Hf1 S1 Sn1 Te3 in P-1, triclinic by r2SCAN (remark: doubtful: it includes the strain energy of another functional's geometry) => mixing energy relative to HfSnS<sub>4</sub> and HfSnTe<sub>4</sub> in the C2/m structure 6.554 meV/atom